Fe₂MgB₆ (space group #71) was studied in r2SCAN, where its shortest B–B distance equals 1.71 Å, its minimum iron–boron bond distance d_min equals 2.04 Å and its minimum magnesium–boron bond distance d_min equals 2.59 Å.
Within r2SCAN+U+rVV10, NaScCrCl6 (space group C2/c) is found to have an average QTAIM atomic volume of Na of 9.3 Å³, an average QTAIM atomic volume of Sc of 9.6 Å³, an average QTAIM atomic volume of Cr of 11.4 Å³ and an average QTAIM atomic volume of Cl of 30.6 Å³.
Within r2SCAN, Pt₄Mg₄Sr₃ (space group #71) is found to have a D(E_F) with spin-orbit interaction of 0.32 per eV per atom.
Within r2SCAN, Pt₅PdSc₆ (space group #65) is found to have a R(450 nm) of 16 %, a R(550 nm) of 54 %, a R(633 nm) of 59 % and a R(650 nm) of 62 %.
Within r2SCAN, PdZrSc₂O (space group #123) is found to have a 3d orbital population per Sc atom (occupied states) of 1.8, a Sc 3d-band center vs. E_F (occupied states) of -1.83 eV, a 4d orbital population per Zr atom (occupied states) of 3.0, a Zr 4d-band center vs. E_F (occupied states) of -1.80 eV, a 4d orbital population per Pd atom (occupied states) of 9.2 and a Pd 4d-band center vs. E_F (occupied states) of -3.14 eV.
V₃TiSe₈ (space group #166) was studied in r2SCAN+rVV10, where its free-carrier plasma frequency equals 2.09 eV, its square root of the mean-square Fermi velocity equals 4.35 ×10⁵ m/s, its product of resistivity and mean free path equals 56.5 ×10⁻¹⁶ Ω m², its smallest principal plasma frequency equals 0.57 eV, its plasma frequency along the direction where it is highest equals 2.53 eV and its ρλ product along the best axis equals 39.4 ×10⁻¹⁶ Ω m².
Within r2SCAN, Al₃Ni₂Ba (space group #63) is found to have an electronic DOS at the Fermi energy of 0.45 per eV per atom.
Co₆MnAs₄ (space group #187) was studied in r2SCAN, where its cell volume per atom equals 12.6 Å^3/atom.
Within r2SCAN, Cu₂Zr₃Si₄ (space group #12) is found to have a 4d orbital population per Zr atom (occupied states) of 3.3, a Zr 4d-band center vs. E_F (occupied states) of -2.74 eV, a 3d orbital population per Cu atom (occupied states) of 9.7, a Cu 3d-band center vs. E_F (occupied states) of -4.47 eV, a 3p orbital population per Si atom (occupied states) of 3.0 and a Si 3p-band center vs. E_F (occupied states) of -4.19 eV.
Sc₄Ra₃O₉ (space group #166) was studied in r2SCAN shifted to the HSE06 gap, where its n_o(589 nm) equals 2.04 and its c-axis refractive index at 589 nm equals 2.12.
Within r2SCAN+rVV10, Tl₂LiCsSe₂ (space group #26) is found to have a Se 4p-band center vs. VBM (occupied states) of -1.27 eV.
GaAu₄Ba₂Si₃ (space group #115) was studied in r2SCAN, where its D(E_F) with spin-orbit interaction equals 0.43 per eV per atom.
Within r2SCAN, Nb₂SrBaO₆ (space group #123) is found to have a small-sphere absorption in water over the 400–700 nm range of 10 μm²/μm³ and a small-sphere absorption in water over the 700–1350 nm range of 53 μm²/μm³.
Within r2SCAN, SnTi₂Sc (space group #63) is found to have a D(E_F) with spin-orbit interaction of 0.63 per eV per atom.
Cs2NaAlAs2 (space group Ibam) was studied in r2SCAN+rVV10, where its average electron effective mass equals 0.60 m_0.
Ni₂BiSr₅O₁₀ (space group #139) was studied in HSE06, where its calculated VBM–CBM gap equals 0.00 eV.
Mn₈Bi₃LaO₂₀ (space group #6) was studied in r2SCAN+U, where its incompressibility equals 149 GPa.
Within r2SCAN, Cu₄MnMg (space group #216) is found to have a magnetization of 0.60 T and a DOS spin polarization at E_F of -27 %.
LaTeCl (space group #129) was studied in r2SCAN+SOC, where its SOC-corrected r2SCAN band gap equals 0.69 eV.
CrPSe₃S (space group #12) was studied in r2SCAN+rVV10, where its cell volume per atom equals 22.9 Å^3/atom.
ScYI₆ (space group #5) was studied in r2SCAN+SOC, where its SOC-corrected r2SCAN band gap equals 2.14 eV.
Pr2ZnGeO6 (space group R-3) was studied in r2SCAN, where its formation energy per atom equals -2.74 eV/atom.
VSbO₂F₆ (space group #2) was studied in HSE06, where its calculated smallest direct band-gap energy E_g,dir equals 4.81 eV, its calculated band gap including spin-orbit coupling equals 4.79 eV and its calculated E_g^dir (with SOC) equals 4.81 eV.
Within r2SCAN, ZrRu2RhB (space group P4/mmm) is found to have a G of 148 GPa, a Young's modulus of 371 GPa, a ν of 0.25, a D_calc of 9.80 g cm⁻³, a bulk modulus of 249 GPa and a universal anisotropy index (5G_V/G_R + K_V/K_R − 6) of 0.25.
Within r2SCAN, Y2Cu16Zn (space group R3m) is found to have a Fermi-level DOS projected onto Y 4d orbitals (per eV per Y atom) of 1.01, a Fermi-level DOS projected onto Cu 3d orbitals (per eV per Cu atom) of 0.12 and a Fermi-level DOS projected onto Zn 3d orbitals (per eV per Zn atom) of 0.009.
Within HSE06, Ca2MnO4 (space group I41/acd) is found to have a calculated VBM–CBM gap of 2.72 eV.
Within r2SCAN shifted to the HSE06 gap, Cu₂S₃O₁₂ (space group #148) is found to have a n_o(589 nm) of 3.09 and a c-axis refractive index at 589 nm of 2.16.
Within r2SCAN, AlAu₆Ba (space group #166) (remark: metallic, and in good metals electrons carry most of the heat) is found to have a B/G of 4.97, a speed of longitudinal sound waves of 2.99 km s⁻¹, a transverse sound velocity of 1.19 km s⁻¹, an average sound velocity of 1.35 km s⁻¹, a Debye characteristic temperature of 142 K and a minimal lattice thermal conductivity (k_min) of 0.37 W/(m K).
Bi₂Co₃Se₂ (space group #12) was studied in r2SCAN+rVV10, where its total magnetic moment per atom equals 0.00 μB per atom.
C₁₅H₂₃AlSi (space group #2) was studied in r2SCAN+rVV10, where its average QTAIM atomic volume of Al equals 5.2 Å³, its average QTAIM atomic volume of Si equals 4.5 Å³, its average QTAIM atomic volume of C equals 12.1 Å³ and its average QTAIM atomic volume of H equals 7.4 Å³.
Within r2SCAN, Al₄Pd₂YSr (space group #38) is found to have an average partial charge on strontium by Bader partitioning of 1.30 e, an average partial charge on yttrium by Bader partitioning of 1.65 e, an average partial charge on palladium by Bader partitioning of -3.16 e and an average partial charge on aluminum by Bader partitioning of 0.84 e.
Mg2AgIn (space group P4/mmm) was studied in r2SCAN, where its width of the hyperbolic region equals 0.00 eV and its average interband ε₂ between 800 and 2500 nm equals 52.